Compound & Space group & Theory & Shear elastic modulus [GPa] & Elastic modulus (E) [GPa] & measured \\
\hline
orthorhombic HgY$_{4}$S$_{2}$ & Cmcm & r²SCAN & 38 & 98 & - \\
orthorhombic Al$_{2}$InP$_{3}$ & Imm2 & r²SCAN & 45 & 115 & - \\
La2InSi2 & Pbam & r2SCAN+rVV10 & 41 & 102 & - \\
tetradymite-type Bi$_{2}$Te$_{2}$Se & - & r2SCAN+rVV10 & 18 & 46 & - \\
cubic IrCo$_{3}$ & Pm$\bar{3}$m & r²SCAN & 107 & 277 & - \\
tetragonal MoTa$_{2}$N$_{2}$ & I4/mmm & r²SCAN & 177 & 451 & - \\
Sr2GdMoO6 & P21/c & r²SCAN & 59 & 155 & - \\
hexagonal Hf$_{3}$GaN$_{2}$ & P6$_{3}$/mmc & GGA-PBEsol & 126 & 311 & - \\
rock-salt HfN & Fm-3m & GGA-PBEsol & 165 & 416 & shear modulus 202 GPa (cubic), Young's modulus 498 GPa (rock salt, orientation average from single-crystal elastic constants) \\
L10 RhTi & - & r²SCAN & 53 & 145 & - \\
Pr12Ni6Bi & Im-3 & r2SCAN+rVV10 & 13 & 37 & - \\
orthorhombic Ti$_{2}$Eu$_{3}$O$_{5}$ & Immm & r²SCAN & 75 & 187 & - \\
thortveitite-type Ca$_{2}$As$_{2}$O$_{7}$ & C2/m & r²SCAN & 39 & 102 & - \\
orthorhombic SnCd$_{2}$GeN$_{4}$ & Pmn2$_{1}$ & r²SCAN & 59 & 156 & - \\
monoclinic CrSb$_{2}$ & C2/c & r²SCAN & 26 & 65 & - \\
rhombohedral Ti$_{4}$MgN$_{5}$ & R$\bar{3}$m & r²SCAN & 190 & 458 & - \\
tetragonal Pt$_{8}$Sc & I4/mmm & r²SCAN & 88 & 236 & - \\
orthorhombic HfCrCuSe$_{4}$ & Imma & r²SCAN & 33 & 86 & - \\
tetragonal Hf$_{4}$Ba$_{5}$S$_{13}$ & I4/mmm & r2SCAN+rVV10 & 41 & 103 & - \\
orthorhombic GaTi$_{6}$C$_{4}$ & Pmmn & r²SCAN & 137 & 327 & - \\
triclinic Fe$_{7}$GaP$_{8}$O$_{32}$ & P1 & r2SCAN+U & 14 & 26 & - \\
monoclinic Na$_{5}$GeAs$_{3}$ & P2$_{1}$/c & r²SCAN & 16 & 41 & - \\
orthorhombic CuSc$_{3}$Si$_{2}$ & Pnma & r²SCAN & 62 & 152 & - \\
TiTa4W3 & R3m & r²SCAN & 75 & 204 & - \\
half-Heusler SnPtZr & - & r²SCAN & 70 & 182 & - \\
rhombohedral La$_{8}$Ge$_{3}$Te$_{4}$S & R$\bar{3}$m & r2SCAN+rVV10 & 36 & 89 & - \\
hexagonal V$_{2}$Ti$_{2}$AlN$_{3}$ & P6$_{3}$/mmc & r2SCAN+rVV10 & 156 & 376 & - \\
rhombohedral Ga$_{2}$Zn$_{2}$O$_{5}$ & R3m & r²SCAN & 53 & 145 & - \\
manganotapiolite (Ta$_{2}$MnO$_{6}$) & - & r²SCAN & 90 & 233 & - \\
NaHg2In2 & I4/mmm & r2SCAN+rVV10 & 6 & 17 & - \\
trigonal Ta$_{6}$CN$_{2}$ & P$\bar{3}$1m & r²SCAN & 140 & 363 & - \\
cubic Ru$_{4}$VSi$_{3}$ & Im$\bar{3}$m & r²SCAN & 141 & 364 & - \\